Computed values

crystal; space group; case; theory; remark; result
magnesium oxide (MgO); -; defect pair of a substitutional Ga impurity at the Mg site and a substitutional F impurity at the O site, most stable geometry for each charge state; DD-r²SCAN; not checked against measurements; "Ω_rel at q = 0 11.7 Å³; strain derivative of the formation energy in charge state 0 under tensile biaxial strain in the (001) plane -184 meV/%; formation energy change per unit tensile strain under [110] uniaxial stress, defect charge 0 -86 meV/%"
low quartz (silica); -; defect pair of Li in an interstitial position and a substitutional Ga impurity at the Si site, most stable geometry for each charge state; HSEsol; not checked against measurements; "Ω_rel at q = 0 16.0 Å³; strain derivative of the formation energy in charge state 0 under tensile biaxial strain in the (001) plane -76 meV/%; minimum ∂E_form/∂ε over orientations, uniaxial tension along [100] with lateral relaxation, charge state 0 -46 meV/%; rate of change of the formation energy with uniaxial-stress tensile strain along [100], q = 0, highest value over orientations -10 meV/%"
zircon-type ZrSiO₄; -; defect pair of a substitutional P impurity at the Si site and a substitutional P impurity at the Si site, most stable geometry for each charge state; HSE06; not checked against measurements; "Ω_rel at q = 0 3.3 Å³; strain derivative of the formation energy in charge state 0 under tensile biaxial strain in the (001) plane -28 meV/%; minimum ∂E_form/∂ε over orientations, uniaxial tension along [100] with lateral relaxation, charge state 0 -16 meV/%; rate of change of the formation energy with uniaxial-stress tensile strain along [100], q = 0, highest value over orientations -10 meV/%"
wurtzite AlN; P63mc; C on N's site next to Zr on Al's site, in its lowest form at each charge; DD-r²SCAN; not checked against measurements; "relaxation volume ΔV_rel of the +1 charge state, Fermi energy at the valence band edge 11.4 Å³; relaxation volume in charge state +1 with the Fermi level at the conduction band minimum 18.4 Å³; rate of change of the formation energy with equibiaxial tensile strain in (001), charge +1, Fermi level at the top of the valence band -263 meV/%; dE_f/dε (uniaxial stress ∥ [100], tensile ε > 0, q = +1, E_F = E_VBM) -94 meV/%"
baddeleyite (zirconia); -; defect pair of a substitutional Ga impurity at the Zr site and a substitutional Cl impurity at the O site, most stable geometry for each charge state; DD-r²SCAN; not checked against measurements; "Ω_rel at q = 0 6.4 Å³; strain derivative of the formation energy in charge state 0 under tensile biaxial strain in the (001) plane -29 meV/%; formation energy change per unit tensile strain under [100] uniaxial stress, defect charge 0 -29 meV/%"
alpha-alumina; R3̄c, #167; defect pair of an Al vacancy and a substitutional Ge impurity at the Al site, most stable geometry for each charge state; DD-r²SCAN; "the spin is unsure; not checked against measurements"; Ω_rel at q = 0 3.9 Å³
rutile SnO2; P42/mnm; Zr on Sn's site next to a vacancy of Sn, in the lowest form on its migration path; HSE06; not checked against measurements; "relaxation volume ΔV_rel of the -4 charge state, Fermi energy at the valence band edge 15.5 Å³; relaxation volume in charge state -4 with the Fermi level at the conduction band minimum -19.8 Å³"
gallium phosphide (GaP); -; defect pair of a Ga vacancy and a substitutional Cd impurity at the Ga site, most stable geometry for each charge state; DD-r²SCAN; "the pair may not be bound; not checked against measurements"; "relaxation volume ΔV_rel of the -4 charge state, Fermi energy at the valence band edge -0.8 Å³; relaxation volume in charge state -4 with the Fermi level at the conduction band minimum 10.6 Å³; (dE_f/dε_∥)_min over orientations, (001) biaxial strain, tension positive, q = -4, E_F = E_VBM -2 meV/%; (dE_f/dε_∥)_max over orientations, (001) biaxial strain, tension positive, q = -4, E_F = E_VBM 19 meV/%; lowest slope of formation energy vs. tensile strain among defect orientations, uniaxial stress along [110], charge -4, Fermi level at the valence band maximum -3 meV/%; formation energy change per unit tensile strain under [110] uniaxial stress, highest value over orientations, q = -4, E_F at the valence band maximum 14 meV/%"